formula, system, functional, remark, reaction energy of ligand uptake [eV]
"α-Al₂O₃ (0001), clean surface", "reaction Al(dmae)* + Hdmae(g) → Al(dmae)2* + H* (on O) (dmae = 2-dimethylaminoethoxide) at a top Al atom (originally bonded to 3 O), cell area 1.37 nm²", r²SCAN+rVV10, not checked against measurements; crowded by its periodic images, -3.51